r2SCAN gives Rh2CuGe (space group P4/mmm) a cell parameter a of 4.212 Å, a length of lattice vector c of 2.961 Å, a volumetric mass density of 10.81 g/cm^3 and an average nearest-neighbor distance of 2.574 Å.
HSE06 predicts that Be<sub>2</sub>Li<sub>3</sub>NaS<sub>4</sub> (space group Cm, monoclinic) has a cell parameter a of 11.71 Å, a b of 5.330 Å, a length of lattice vector c of 5.764 Å, a volumetric mass density of 2.014 g/cm^3, an average nearest-neighbor distance of 2.280 Å and a lattice angle β of the conventional cell of 119.4 degrees.
r2SCAN predicts that zinc-blende SiGe (space group F-43m) (+1.5% biaxial strain in the (111) plane) has a cell parameter a of 5.590 Å, a volumetric mass density of 3.831 g/cm^3, an average nearest-neighbor distance of 2.403 Å, a shortest center-to-vertex distance in the Ge coordination polyhedron of 2.403 Å, a d<sub>max</sub> from Ge to its first coordination shell of 2.426 Å and an ε<sub>⊥</sub> (normal to the (111) plane) of -0.505 %.
HSE06 predicts that HgTe<sub>5</sub>Zn<sub>4</sub> (space group R3m, rhombohedral) (+1.5% uniaxial strain along [1-100]) has a cell parameter a of 4.446 Å, a length of lattice vector c of 53.88 Å, a volumetric mass density of 6.002 g/cm^3, an average nearest-neighbor distance of 2.677 Å, a shortest center-to-vertex distance in the Te coordination polyhedron of 2.656 Å and a d<sub>max</sub> from Te to its first coordination shell of 2.810 Å.
r2SCAN predicts that AsInSr (space group P3m1, trigonal) has a cell parameter a of 4.321 Å, a length of lattice vector c of 5.605 Å, a volumetric mass density of 5.082 g/cm^3 and an average nearest-neighbor distance of 2.902 Å.
HSE06 gives BiAlF6 (space group R-3) (at 8 GPa) a cell parameter a of 4.884 Å, a length of lattice vector c of 13.93 Å, a volumetric mass density of 6.059 g/cm^3, an average nearest-neighbor distance of 1.844 Å, a shortest center-to-vertex distance in the Bi coordination polyhedron of 2.255 Å and a d<sub>max</sub> from Bi to its first coordination shell of 2.255 Å.
r²SCAN+D3(BJ) predicts that gallium trichloride (space group P-1, triclinic) (at 1.5 GPa) (remark: doubtful) has a cell parameter a of 6.784 Å, an average nearest-neighbor distance of 2.147 Å, a shortest center-to-vertex distance in the Ga coordination polyhedron of 2.102 Å and a d<sub>max</sub> from Ga to its first coordination shell of 2.342 Å.
r2SCAN gives LuCoPO (space group P4/nmm) (+0.75% biaxial strain in the (001) plane) a cell parameter a of 3.800 Å, a length of lattice vector c of 7.688 Å, a volumetric mass density of 8.402 g/cm^3, an average nearest-neighbor distance of 2.191 Å, a shortest center-to-vertex distance in the P coordination polyhedron of 2.195 Å and a d<sub>max</sub> from P to its first coordination shell of 2.195 Å.
r2SCAN gives scandium monotelluride (space group P4/nmm, tetragonal) a cell parameter a of 4.017 Å, a length of lattice vector c of 6.363 Å, a volumetric mass density of 5.583 g/cm^3 and an average nearest-neighbor distance of 2.918 Å. When ScTe (hexagonal, P63/mmc) is measured, the density is 5.65 g/cm³ (298 K).
r2SCAN gives Sr2Fe2OS2Cl2 (space group I4/mmm) a cell parameter a of 4.236 Å, a length of lattice vector c of 19.42 Å, a volumetric mass density of 4.174 g/cm^3, an average nearest-neighbor distance of 2.569 Å, a shortest center-to-vertex distance in the S coordination polyhedron of 2.665 Å and a d<sub>max</sub> from S to its first coordination shell of 2.665 Å.
r2SCAN gives famatinite-type Ga<sub>3</sub>InN<sub>4</sub> a cell parameter a of 4.629 Å, a length of lattice vector c of 9.201 Å, a volumetric mass density of 6.401 g/cm^3 and an average nearest-neighbor distance of 1.976 Å.
r2SCAN gives Al<sub>3</sub>As<sub>2</sub>Sb (space group P3m1, trigonal) (-1% biaxial strain in the (0001) plane) a cell parameter a of 4.090 Å, a length of lattice vector c of 10.20 Å, a volumetric mass density of 3.962 g/cm^3, an average nearest-neighbor distance of 2.486 Å, a shortest center-to-vertex distance in the Sb coordination polyhedron of 2.584 Å and a d<sub>max</sub> from Sb to its first coordination shell of 2.660 Å.
r2SCAN predicts that Br<sub>4</sub>InKTl<sub>2</sub> (space group P2/m, monoclinic) (-2.4% biaxial strain in the (100) plane) has a cell parameter a of 8.372 Å, a b of 4.584 Å, a length of lattice vector c of 7.963 Å, a volumetric mass density of 5.051 g/cm^3, an average nearest-neighbor distance of 3.295 Å and a shortest center-to-vertex distance in the Br coordination polyhedron of 3.277 Å.
r2SCAN predicts that AsCdGaS (space group R3m, rhombohedral) has a cell parameter a of 4.049 Å, a length of lattice vector c of 20.21 Å, a volumetric mass density of 5.017 g/cm^3 and an average nearest-neighbor distance of 2.419 Å.
r2SCAN gives chalcopyrite CdSnAs2 (space group I-42d) a cell parameter a of 6.144 Å, a length of lattice vector c of 12.03 Å, a volumetric mass density of 5.574 g/cm^3, an average nearest-neighbor distance of 2.634 Å and a mean nearest-neighbour (NN) distance of tin for a coordination number of 4 of 2.626 Å. Experimentally, it has a = 6.093, c = 11.936 Å (chalcopyrite, 300 K) and a density of 5.72 g/cm³ (chalcopyrite).
r2SCAN gives MgSSeZn (space group R3m, rhombohedral) (-1.5% biaxial strain in the (10-10) plane) a cell parameter a of 4.028 Å, a length of lattice vector c of 38.78 Å, a volumetric mass density of 3.723 g/cm^3, an average nearest-neighbor distance of 2.401 Å, a shortest center-to-vertex distance in the Se coordination polyhedron of 2.429 Å and a d<sub>max</sub> from Se to its first coordination shell of 2.554 Å.
PBEsol gives BaSbSc (space group P4/nmm, tetragonal) a cell parameter a of 4.612 Å, a length of lattice vector c of 8.962 Å, a volumetric mass density of 5.297 g/cm^3, an average nearest-neighbor distance of 3.147 Å and a mean nearest-neighbour (NN) distance of scandium for a coordination number of 8 of 3.120 Å.
HSE06 predicts that Ca<sub>3</sub>O<sub>8</sub>Sn<sub>2</sub>Sr (space group Pm, monoclinic) has a cell parameter a of 5.818 Å, a b of 3.283 Å, a length of lattice vector c of 9.858 Å, a volumetric mass density of 5.055 g/cm^3, an average nearest-neighbor distance of 2.159 Å and a lattice angle β of the conventional cell of 90.18 degrees.
r2SCAN predicts that Cu<sub>2</sub>HgS<sub>2</sub>Se<sub>2</sub>Sn (space group Fmm2, orthorhombic) has a cell parameter a of 8.083 Å, a b of 8.092 Å, a length of lattice vector c of 11.23 Å, a volumetric mass density of 6.045 g/cm^3 and an average nearest-neighbor distance of 2.390 Å.
r2SCAN gives CInTiV (space group P-3m1, trigonal) a cell parameter a of 3.077 Å, a length of lattice vector c of 13.78 Å, a volumetric mass density of 6.631 g/cm^3 and an average nearest-neighbor distance of 2.287 Å.
r²SCAN+rVV10 predicts that SbScSnTe<sub>4</sub> (space group R3m, rhombohedral) has a cell parameter a of 4.271 Å, a length of lattice vector c of 41.73 Å, a volumetric mass density of 6.014 g/cm^3, an average nearest-neighbor distance of 2.978 Å, a shortest center-to-vertex distance in the Sc coordination polyhedron of 2.883 Å and a d<sub>max</sub> from Sc to its first coordination shell of 3.038 Å.
r2SCAN predicts that CsF<sub>3</sub>Na<sub>2</sub> (space group Immm, orthorhombic) has a cell parameter a of 3.963 Å, a b of 4.530 Å, a length of lattice vector c of 11.55 Å, a volumetric mass density of 3.779 g/cm^3, an average nearest-neighbor distance of 2.360 Å and a mean nearest-neighbour (NN) distance of sodium for a coordination number of 5 of 2.256 Å.
r2SCAN gives Ba<sub>2</sub>Ge<sub>3</sub>Rh<sub>2</sub>Si<sub>3</sub> (space group C2, monoclinic) (-0.75% uniaxial strain along [001]) a cell parameter a of 6.265 Å, a b of 10.40 Å, a length of lattice vector c of 6.218 Å, a volumetric mass density of 6.413 g/cm^3, an average nearest-neighbor distance of 2.627 Å and a shortest center-to-vertex distance in the Si coordination polyhedron of 2.391 Å.
r2SCAN gives Mg6Ti2NbPb3 (space group C2/m) a cell parameter a of 10.72 Å, a b of 6.079 Å, a length of lattice vector c of 7.538 Å, a volumetric mass density of 6.463 g/cm^3, an average nearest-neighbor distance of 3.027 Å and a lattice angle β of the conventional cell of 91.42 degrees.